According to derived from HSE06, and from the study of self-trapping (r²SCAN, with the carrier's self-interaction removed), with any spin-orbit correction, Ti4CaSr3O12 (#5) has a theoretical conduction band minimum relative to the small hole polaron level, with any spin-orbit correction to Eg of 2.39 eV.
According to r2SCAN, A15 PdV3 has a largest atomic magnetic moment of 0.91 μ_B, a μ0M of 0.00 T, a magnitude of the spin polarisation of the Fermi-level density of states of 0.00 % and an energy change from FM to the most stable non-FM ordering of -37 meV per magnetic atom.
At the HSE06+D3 level, Sb4As2Se3 (#164) shows a total magnetic moment per atom of 0.00 μB per atom.
According to r²SCAN+rVV10, against HSE06's band edges, the cobalt interstitial in ZnTe (zinc telluride) (#181) has a donor ionization energy of 0.26 eV and a deepest defect transition level, from the nearer of the VBM and CBM of 0.26 eV.
According to r2SCAN, CrTi15Si16 (#8) has a D_calc of 4.31 g/cc, an E_hull (compound itself excluded from the hull) of 26 meV per atom, a cohesive energy of 5.38 eV/atom and a total DOS at the Fermi energy of 0.35 per eV per atom.
At the r2SCAN level, the (100) surface of Sr8Cr7O32Se (#1) (no spin) shows a surface energy per unit area of 0.39 J m-2.
At the the study of doping limits (r²SCAN, against HSE06's band edges) level, AlZnAsS (#31) shows a p-type pinning level E_pin − E_VBM of 0.32 eV, an n-type pinning energy below the CBM of 0.80 eV and a higher of the two doping limits, each measured into the gap from its band edge of 0.80 eV.
According to r2SCAN, the (010) surface of RhHf15C8N8 (#1) has a surface energy per unit area of 1.95 J m-2.
At the r2SCAN level, the (20-21) surface of β-Nb2C (P-31m) shows a surface energy per unit area of 2.96 J m-2.
At the r²SCAN+U level, Fe13Mn17O40 (#2) shows an enthalpy of formation of -1.90 eV/atom.
At the r2SCAN level, the (213) surface of AlNbIr2 (#139) shows a surface energy per unit area of 2.30 J m-2.
At the r²SCAN+rVV10 level, ordered Mg0.75Cd0.25Te (#215) (remark: no self-trapped carrier was found) shows a STH binding energy of 0.00 eV.
At the r2SCAN level, a neutral scandium vacancy in PdMg2Sc2 (#139) shows a change in total supercell magnetisation on introducing a vacancy of 0.00 μ_B.
According to r²SCAN+rVV10, ZnNi3Ca3 (#63) has an enthalpy of formation of -0.15 eV/atom.
At the r2SCAN level, Zr9O2N4 (#165) shows a D_calc of 6.97 g/cc, an E_hull (compound itself excluded from the hull) of 29 meV per atom, a cohesive energy of 6.90 eV/atom and a total DOS at the Fermi energy of 0.37 per eV per atom.
At the r2SCAN level, the (001) surface of Ba2O2F2 (#12) shows a surface energy per unit area of 0.37 J m-2.